[DFT-HSE06] TiAl2 in I41/amd, Zr substituting for Ti, 1 in 8 (remark: doubtful: it includes the strain energy of another functional's geometry): substitution energy E_sub = -0.15 eV
[DFT-r2SCAN] HfTiGaC in P-3m1, B substituting for C (next to 6 Ti), 1 in 8: substitution energy E_sub = 1.30 eV
[DFT (LDA)] 2H-CuGaO2 in P63/mmc, Ti substituting for Ga, 1 in 8 (remark: doubtful: it includes the strain energy of another functional's geometry): substitution energy E_sub = -1.97 eV
[PET-OMat-S (machine-learned potential)] rhombohedral perovskite BiAlO3, Sb_Al center, 1 in 8: substitution energy E_sub = 6.58 eV
[DFT-HSE06] Y2CoAl in P4/mmm, Ge substituting for Al, 1 in 8: substitution energy E_sub = -0.69 eV
[MACE-MPA-0 (machine-learned potential)] Al2 Cu1 Ni1 in #225, Zn_Al center, 1 in 16: substitution energy E_sub = 0.38 eV
[SCAN+rVV10] Cd3 Hg3 Mg1 S7 in #1, Ga_Hg center (site 1 of 3), 1 in 6 (remark: doubtful: it includes the strain energy of another functional's geometry): substitution energy E_sub = -0.67 eV
[AM05] Ir3Ga2Al in P4/mmm, Si substituting for Ga, 1 in 8 (remark: doubtful: it includes the strain energy of another functional's geometry): substitution energy E_sub = -0.10 eV
[DFT-HSE06] rock-salt HfC in Fm-3m, Ga substituting for Hf, 1 in 16: substitution energy E_sub = 6.15 eV
[DFT-PBEsol] Al4 Ni1 Pt3 Sr2 in #21, La_Sr center, 1 in 6: substitution energy E_sub = -0.60 eV
[vdW-DF2] C1 N2 Ni1 in #63, O_N center, 1 in 16 (remark: doubtful: it includes the strain energy of another functional's geometry): substitution energy E_sub = -1.33 eV
[BEEF-vdW] Mo2 S1 Te3 in #187, Nb_Mo center (site 1 of 3), 1 in 12: substitution energy E_sub = -1.41 eV